First-principles data

The etch step (*Ge)2(*GeF)GeF → the surface without it + GeF2(g) (GeF2 leaving, with its neighbour's F; once the site has reacted with 1 F2) on clean Ge(100)-p(2×2) with buckled dimers (A = 1.28 nm² per surface cell) was studied in r2SCAN+rVV10 (remark: not checked against measurements; for the first to leave a perfect terrace; it's only for a move to another site), where its reaction energy (to the adsorbed products, before desorption) equals 2.19 eV.
The ruthenium–vacancy pair moving on the rhodium sublattice in Rh [Fm-3m, no. 225] (path: the lowest for long-range travel) was studied in PBEsol (remark: a rival form or path lies close; a doubtful electronic state; this method missed its lab check), where its migration barrier at a hydrostatic volume change of -1.5% equals 2.438 eV, its migration barrier at -2% biaxial strain in the (111) plane in the most favourable orientation equals 2.437 eV and its migration barrier at -1% strain under uniaxial stress along [100] in the most favourable orientation equals 2.321 eV.
Within r2SCAN+rVV10//rev-vdW-DF2, PF2 adsorbed on NiSi(111) exposing both Ni and Si atoms (remark: the same calculation in rev-vdW-DF2 missed its lab check) is found to have a formation energy (against HF(g), PH3(g) and H2(g)) of -1.77 eV.
Within r2SCAN+rVV10//rev-vdW-DF2, the conversion of adsorbed CCHCHCHCCHO and adsorbed oxygen into adsorbed CCCHCHCCHO and adsorbed OH on Mo(111) (remark: the same calculation in rev-vdW-DF2 missed its lab check) is found to have an activation barrier from the separately adsorbed reactants of 1.12 eV.
Within transition-state theory on HSE06-D3(BJ)//r2SCAN+rVV10, bis(dimethylamino)dimethylsilane adsorbed on non-crystalline Ta2O5 with 4.7 surface OH groups per square nanometer (10 Pa gas pressure, 1.27 nm² cell) (remark: not checked against measurements; one patch of a glass that a learned potential made; the slab has a lower form) is found to have a log10 of the equilibrium fractional coverage by the intact molecule, ignoring reactions (250 °C) of -2.3.
the gas-phase reaction CH3C(CH2)NH2 → CH3CCH + NH3 was studied in ωB97M-V//PBE0-D3(BJ) (remark: not checked against measurements), where its reaction enthalpy at 298 K equals 133.2 kJ/mol.
Within PBE0-D3(BJ)/SMD//B3LYP-D4 with 12 explicit outer waters, the reaction [NbO(O2)(OH)(H2O)3] + H2O2 ⇌ [Nb(O2)2(OH)(H2O)3] + H2O in aqueous solution (ligand, in any protonation state: peroxide) (remark: not checked against measurements, and ωB97M-V/SMD's mean absolute error on binding constants is 1.8 log units) is found to have a log10 of the equilibrium constant at 25 °C of 4.8.
Within r2SCAN+rVV10, Ca-Ti co-doped wurtzite AlN with 16.7% Ca and 16.7% Ti on the cation sites ((0001) thin film under 0% biaxial strain, one quasirandom Al32Ca8Ti8N48 supercell) (remark: not checked against measurements) is found to have a longitudinal sound speed along c at open circuit of 8.89 km/s.
An O atom (bonded to 4 Zn; 3.20 Å from the defect) at an O vacancy (charge 0; the missing O was bonded to 1 Ga and 2 Zn; nearest metals Ga at 1.5 Å, Zn at 1.7 Å, Zn at 1.7 Å, Zn at 3.4 Å and Zn at 3.4 Å) in amorphous In-Ga-Zn-O (In:Ga:Zn = 1:1:4) was studied in LAK on r2SCAN geometries (remark: such values missed their lab check; a learned potential made the glass), where its quadrupole coupling C_Q of ¹⁷O equals 3.78 MHz.
Pd2Nb [Immm, no. 71] (Fuchs–Sondheimer p = 0, no grain-boundary scattering, averaged over orientations) was studied in PBEsol + a Boltzmann size-effect model (remark: not checked against measurements; its bulk resistivity comes from a calculation that missed its lab check), where its thin-film resistivity at 295 K (5 nm thick) equals 22.5 μΩ cm, its thin-film resistivity at 295 K (10 nm thick) equals 17.5 μΩ cm, its thin-film resistivity at 295 K (20 nm thick) equals 14.9 μΩ cm and its thin-film resistivity at 295 K (50 nm thick) equals 13.3 μΩ cm.
Within rev-vdW-DF2, the band of the bend of CH bonded to two C and Hf (mixed with the C-C stretch of CH bonded to two C and Hf; the 2nd highest in wavenumber of 5 such; 2 modes per cell) at the reacting site before the step O-H* + O-Hf(C5H5)(NMe2)2* → (O)2Hf(C5H5)(NMe2)* + HNMe2 (earlier: HfCp(NMe2)3 binds at O-H and loses NMe2 as HNMe2) on amorphous SiO2 surface carrying 4.1 × 10¹⁴ OH/cm² (A_cell = 1.5 nm²) (remark: not checked against measurements; one small patch, and a learned potential made the glass) is found to have an infrared intensity (per cell, field normal to the surface) of 1.5 km/mol.
An ordered monolayer of the thiol C10H5F17S (R-SH → RS* + H*, R = 1H,1H,2H,2H-perfluorodecyl, H* on a surface anion) on HfO2(001) (monoclinic, clean surface) was studied in optB88-vdW on rev-vdW-DF2 geometries (remark: not checked against measurements; a small difference, which magnifies errors), where its reaction energy per added molecule (on going from 1.90 to 2.53 per nm², negative if favourable) equals -2.3 eV and its reaction energy per added molecule (on going from 2.53 to 3.79 per nm², negative if favourable) equals -2.7 eV.
Within transition-state theory on rev-vdW-DF2//r2SCAN+rVV10, the reaction O-H* + HfCp(NMe2)3 → O-Hf(C5H5)(NMe2)2* + HNMe2 (HfCp(NMe2)3 = (cyclopentadienyl)tris(dimethylamido)hafnium) on hydroxylated monoclinic ZrO2(-111), with 4.5 bridging OH per nm² (1.33 nm² cell, gas at 10 Pa) (remark: this method missed its lab check on sticking probabilities; a lower, reacted state exists; includes a rearrangement of the surface) is found to have a log10 of the net rate per site in s⁻¹, ignoring competing reactions (150 °C) of 3.4, a log10 of the net rate per site in s⁻¹, ignoring competing reactions (250 °C) of 1.7, a log10 of the net rate per site in s⁻¹, ignoring competing reactions (350 °C) of 0.5 and a log10 of the net rate per site in s⁻¹, ignoring competing reactions (450 °C) of -0.3.
gaseous ZnMe(OSiMe3)⁻ (doublet, anion of: methyl(trimethylsiloxo)zinc) was studied in ωB97X-D3(BJ) (remark: the ion is at best metastable), where its Hirshfeld charge on the Zn atom equals 0.02 e, its Hirshfeld charge on the methyl ligand equals -0.39 e, its Hirshfeld charge on the trimethylsiloxo ligand equals -0.63 e, its Hirshfeld spin population on the Zn atom equals 0.77, its Hirshfeld spin population on the methyl ligand equals 0.15 and its Hirshfeld spin population on the trimethylsiloxo ligand equals 0.07.
H bound to the Ta vacancy in TaC [Fm-3m, no. 225] (Ta vacancy creation plus H insertion beside 1 C, chemical potentials set by H2 gas and pure tantalum) was studied in r2SCAN+rVV10 on rescaled r2SCAN geometries (remark: not checked against measurements), where its solution energy (without zero-point energy) equals 3.86 eV and its solution energy (with zero-point energy from r2SCAN) equals 3.97 eV.
Within HSE06 on r2SCAN+rVV10 geometries, polar orthorhombic (Pca21) HfO2 with Fe on 6.25% of the cation sites and compensating vacancies on 1.56% of the O sites (stress-free, one quasi-random Hf30Fe2O63 cell) (remark: not checked against measurements) is found to have a calculated band gap (counting any defect levels) of 3.71 eV.
Within r2SCAN on HSE06 geometries, a missing arsenic atom in zinc blende GaAs [F-43m, no. 216] (charge 0, spin 1/2, about Cs symmetry, nucleus: As with 4 Ga at 2.44 to 2.51 Å, 5.99 Å from the atom with the most spin, mean of 2 alike) (remark: this charge is never the stable one; the isotropic part lacks core polarization; in a test radical the isotropic part was over 25% off the all-electron value) is found to have an isotropic ⁷⁵As hyperfine coupling a of 118 MHz and an axial ⁷⁵As hyperfine coupling b (A∥ = a + 2b) of 7.59 MHz.
Within transition-state theory on PBE0-D3(BJ), the gas-phase reaction AsH3 + H2O → AsH2(OH) + H2 (remark: not checked against measurements; the barrier from the reactants' complex may be much higher) is found to have a log10 of the rate per molecule in s⁻¹ under 100 Pa of the co-reactant (200 °C) of -22.6, a log10 of the rate per molecule in s⁻¹ under 100 Pa of the co-reactant (300 °C) of -18.1 and a log10 of the rate per molecule in s⁻¹ under 100 Pa of the co-reactant (400 °C) of -14.9.
O randomly substituted for C in TiC [Fm-3m, no. 225] (5.8 defects per 100 lattice sites, i.e. 12% of the C sublattice) was studied in r2SCAN on PBEsol geometries, where its density of states at the Fermi level equals 0.19 states/(eV atom).
the gas-phase dissociative ionization e⁻ + GeHF2Cl → GeF2Cl⁺ + H + 2 e⁻ was studied in PBE0-D3(BJ)//ωB97X-D3(BJ) (remark: not checked against measurements), where its thermochemical threshold energy at 0 K equals 12.81 eV.
Within ωB97M-V/SMD//B3LYP-D4, NH3-induced Si–Si bond scission in the silicon model cluster SiH(SiH3)2–SiH3 in the aqueous phase (reactants plus 3 explicit H2O, etchant conc. 1 M, direct non-adduct route) (remark: this method missed its lab check) is found to have a Gibbs energy barrier at 25 °C (largest rise from the reactants or any minimum reached first) of 150.5 kJ/mol, a log10 of the Eyring rate per bond in s⁻¹ (25 °C, 1 mol/L of etchant) of -13.6 and a log10 of the second-order Eyring rate constant per bond in L mol⁻¹ s⁻¹ (25 °C, dilute limit) of -13.6.
The reaction N-Hf(NH2)2(NMe2)* + NH3 → N-Hf(NH2)3* + HNMe2 (co-reactant's ligand exchange; following N-H* + Hf(NMe2)4 → N-Hf(NMe2)3* + HNMe2 and then N-Hf(NMe2)3* + NH3 → N-Hf(NH2)(NMe2)2* + HNMe2 and then N-Hf(NH2)(NMe2)2* + NH3 → N-Hf(NH2)2(NMe2)* + HNMe2; the grafted Hf is bonded to one N, one NH and one NH2 of the surface) on beta-Si3N4 (0001) surface, 6.0 NH2/nm² + 6.0 NH/nm² (lateral cell area of 1.50 nm²) was studied in HSE06-D3(BJ)//r2SCAN+rVV10 (remark: r2SCAN+rVV10 missed its lab check on barriers), where its activation barrier (from the adsorbed state) equals 0.88 eV, its transition-state energy (relative to the separated reactants) equals 0.14 eV, its reverse barrier (from the adsorbed products) equals 0.60 eV and its overall barrier (largest rise from any state to a later one, desorption included) equals 0.98 eV.
a free pair of neutral calcium and selenium atoms (lowest-energy state found, with respect to the isolated atoms) was studied in scalar-relativistic LDA (remark: not checked against measurements), where its interaction energy (0.6 Å apart) equals 686.8 eV, its interaction energy (0.7 Å apart) equals 419.7 eV, its interaction energy (0.8 Å apart) equals 270.5 eV, its interaction energy (0.9 Å apart) equals 177.4 eV, its interaction energy (1 Å apart) equals 116.1 eV and its interaction energy (1.1 Å apart) equals 75.62 eV.
The vacancy–silicon complex (v_Al–Si_Al) in α-Al2O3 [R-3c, no. 167] (charge 0, spin 1, about C1 symmetry, nucleus: Al with 6 O at 1.82 to 1.99 Å, 1.94 Å from the atom with the most spin) was studied in r2SCAN on HSE06 geometries, where its quadrupole coupling eQVzz/h of ²⁷Al equals 3.42 MHz and its net spin on the atom (in its Voronoi cell) equals -0.006 electrons.
the gas-phase reaction GeCl3(Me-amd) → GeCl2(Me-amd) + Cl (Me-amd: N,N'-dimethylacetamidinato) was studied in a collision-limit estimate on ωB97M-V//PBE0-D3(BJ) (remark: not checked against measurements), where its log10 of an upper bound on the high-pressure rate constant in s⁻¹ (200 °C) equals -22.6, its log10 of an upper bound on the high-pressure rate constant in s⁻¹ (300 °C) equals -15.6 and its log10 of an upper bound on the high-pressure rate constant in s⁻¹ (400 °C) equals -10.7.
the gas-phase reaction Li(hfac) → Li + hfac (hfac: hexafluoroacetylacetonato) was studied in a collision-limit estimate on r2SCAN-D4//PBE0-D3(BJ) (remark: not checked against measurements), where its log10 of an upper bound on the high-pressure rate constant in s⁻¹ (200 °C) equals -40.0, its log10 of an upper bound on the high-pressure rate constant in s⁻¹ (300 °C) equals -29.9 and its log10 of an upper bound on the high-pressure rate constant in s⁻¹ (400 °C) equals -22.9.
Within LAK + Boltzmann transport with a constant mean free path, Pb2Pd [I4/mcm, no. 140] (geometry optimized at the r²SCAN level) (remark: the same calculation in r2SCAN missed its lab check; a component's sign depends on the scattering that is assumed) is found to have an ordinary weak-field Hall coefficient at 295 K (negative if electron-like) (field along a) of -1.13 ×10⁻¹⁰ m³/C, an ordinary weak-field Hall coefficient at 295 K (negative if electron-like) (field along c) of -2.30 ×10⁻¹⁰ m³/C and an ordinary weak-field Hall coefficient at 295 K (negative if electron-like) (averaged over directions) of -1.52 ×10⁻¹⁰ m³/C.
A zinc atom occupying an indium lattice site in InSb-I (Δμ_i = 0 for all elements, relative to the elemental phases) was studied in r2SCAN+rVV10 with HSE06 band edges (remark: an unsure finite-size correction; not checked against measurements), where its formation energy with Fermi level in mid gap equals 0.55 eV and its most stable charge with Fermi level in mid gap equals -1 e.
Within B2GP-PLYP-D3(BJ)//ωB97X-D3(BJ), the gas-phase dissociation SnCl3(OSiH3) → SnCl2(OSiH3) + Cl (remark: not checked against measurements) is found to have a bond dissociation energy at 0 K of 3.54 eV.
Within ωB97M-V/SMD//B3LYP-D4, aqueous-phase Si–O hydrolysis of SiF3-OGe(OH)3, a cluster mimicking the oxide on SiGe, with H3O⁺ as the acid (with 3 extra explicit water molecules and 1 M etchant, via an associative route) (remark: this method missed its lab check; in ωB97M-V/SMD it lies below a neighboring minimum, so is no barrier from that side; probably too high, as the hydronium must stay beside the bond) is found to have a Gibbs energy of the third transition state relative to the separated reactants (H transfer, 25 °C) of 49.9 kJ/mol.
An O atom (bonded to 1 In, 1 Ga and 1 Zn; 3.00 Å from the defect) at an O vacancy holding one H (charge -1; as H on metal; the missing O was bonded to 1 In, 1 Ga and 2 Zn; nearest metals Zn at 1.9 Å, Zn at 1.9 Å, In at 2.5 Å, Ga at 2.9 Å and In at 3.4 Å) in amorphous In-Ga-Zn-O (In:Ga:Zn = 1:1:2) was studied in r2SCAN (remark: not checked against measurements; a learned potential made the glass; it may ionize in a larger cell; metals trap two of the electrons, and in HSE06 such forms are almost never as stable as charge +1; includes a lasting rearrangement of the glass; without the cell's charged background, about 0.2 eV higher per unit of positive charge; with the core hole its sign may differ), where its initial-state O 1s binding-energy shift (relative to its element's mean in the defect-free film) equals -0.43 eV and its initial-state O 1s binding-energy shift (relative to the same atom without the defect) equals 0.29 eV.
Within HSE06 on r2SCAN geometries, an O atom (bonded to 3 In and 1 Zn; 2.86 Å from the defect) at an O vacancy holding one H (charge +1; as H on metal; the missing O was bonded to 1 In, 1 Ga and 2 Zn; nearest metals Ga at 1.9 Å, In at 2.3 Å, Zn at 2.6 Å, Zn at 3.1 Å and In at 3.6 Å) in amorphous-phase InGaZnO4 (remark: such values missed their lab check; a learned potential made the glass; includes a lasting rearrangement of the glass; the sign means little, as η is near 1) is found to have a quadrupole coupling C_Q of ¹⁷O of 1.58 MHz.